| compound | space group | system | theory | remark | result | measured |
|---|---|---|---|---|---|---|
| tetragonal EuAgSF | No. 129 | - | DFT-PBEsol | doubtful: the average over energy may be far from the value at the Fermi level itself, and can even change the other way | DOS near EF (about ±0.2 eV) 2.638 states/eV per atom | - |
| monoclinic Sc6BC | No. 10 | - | DFT-PBEsol | - | DOS near EF (about ±0.2 eV) 1.168 states/eV per atom | - |
| ZrNbVN3 | Imm2 | - | AM05 | - | DOS near EF (about ±0.2 eV) 0.563 states/eV per atom; spin polarization near the Fermi level 16.78 %; largest local spin magnetic moment μ_spin 0.607 μB | - |
| trigonal Sr6Pt2Au | No. 162 | - | DFT (r2SCAN) | doubtful: the k-mesh, or the interpolation on it, may be too coarse | DOS near EF (about ±0.2 eV) 0.501 states/eV per atom | - |
| orthorhombic Zr4InBi | No. 65 | +3% biaxial strain in the (100) plane, other dimensions held | MVS | - | DOS near EF (about ±0.2 eV) 0.596 states/eV per atom | - |
| tetragonal ZrAgSn | No. 139 | on the lattice of ZrAgGe | WC | - | DOS near EF (about ±0.2 eV) 0.289 states/eV per atom | - |
| tetragonal Pd4Si | No. 129 | +1.2% shear strain between [100] and [001] | DFT-PBEsol | - | DOS near EF (about ±0.2 eV) 0.393 states/eV per atom; strain energy 0.386 meV per atom; shear stress component 0.692 GPa | - |
| orthorhombic CaCd2O3 | No. 65 | - | DFT (LDA) | - | DOS near EF (about ±0.2 eV) 0.131 states/eV per atom | - |
| Au6In2Bi | C2/m | - | DFT (r2SCAN) | - | DOS near EF (about ±0.2 eV) 0.327 states/eV per atom | - |
| monoclinic Zr2MoGe2Si4 | No. 5 | at 6 GPa | DFT-PBEsol | - | DOS near EF (about ±0.2 eV) 0.256 states/eV per atom | - |
| tetragonal LaPd6Bi | No. 123 | - | WC | - | DOS near EF (about ±0.2 eV) 0.301 states/eV per atom | - |
| Ba4SiGe3 | Cm | -1.6% uniaxial strain along [010] | rev-vdW-DF2 | - | DOS near EF (about ±0.2 eV) 0.354 states/eV per atom | - |
| ScIrRu2 | P4/mmm | - | PBEsol+SOC | - | DOS near EF (about ±0.2 eV) 1.228 states/eV per atom | - |
| TiRh7 | Fm-3m | +1% biaxial strain in the (110) plane | WC | doubtful: the k-mesh, or the interpolation on it, may be too coarse | DOS near EF (about ±0.2 eV) 0.917 states/eV per atom | - |
| ScRhIn5 | P4/mmm | - | LDA+U+SOC | - | DOS near EF (about ±0.2 eV) 0.332 states/eV per atom | - |
| Ta2W5 | R-3m | - | WC | - | DOS near EF (about ±0.2 eV) 0.379 states/eV per atom | - |
| Ta2Mo2CN3 | P3m1 | +1% uniaxial strain along [0001] | vdW-DF-cx | - | DOS near EF (about ±0.2 eV) 0.330 states/eV per atom | - |
| tetragonal V3Co2Pt | No. 123 | - | DFT (r2SCAN) | - | DOS near EF (about ±0.2 eV) 1.047 states/eV per atom; elastic stiffness coefficient c11 442.7 GPa; elastic stiffness coefficient c12 137.8 GPa; elastic stiffness coefficient c13 179.4 GPa; elastic stiffness coefficient c44 124.9 GPa | - |
| monoclinic Zr3Pt2Si4 | No. 12 | +0.75% biaxial strain in the (010) plane | DFT (LDA) | - | DOS near EF (about ±0.2 eV) 0.303 states/eV per atom | - |
| NbV2Si | Ama2 | +0.5% biaxial strain in the (100) plane | hybrid DFT (HSE06) | - | DOS near EF (about ±0.2 eV) 0.781 states/eV per atom; strain energy 0.931 meV per atom; mean in-plane stress σ∥ (positive = tensile) 1.935 GPa | - |
| trigonal HfVSe2Te2 | No. 164 | - | rev-vdW-DF2 | doubtful | DOS near EF (about ±0.2 eV) 0.608 states/eV per atom | - |
| tetragonal Ru3ZnSi2 | No. 123 | at 3 GPa | MS-PBEl | - | DOS near EF (about ±0.2 eV) 0.601 states/eV per atom | - |
| CaCu5-type YCo5 | - | -2% uniaxial strain along [11-20] | DFT-PBEsol | - | DOS near EF (about ±0.2 eV) 1.550 states/eV per atom; spin polarization near the Fermi level -76.38 %; largest local spin magnetic moment μ_spin 1.466 μB; strain energy 2.476 meV per atom; stress along the uniaxial loading direction (positive for tension) -3.173 GPa | unstrained YCo5 (CaCu5 type, P6/mmm): ordered moment = 1.77 μB (for Co, 2c site, neutron diffraction) |
| tetragonal Nb3Ir2 | No. 123 | on the lattice of V3Ir2 | DFT (LDA) | doubtful | DOS near EF (about ±0.2 eV) 0.773 states/eV per atom | - |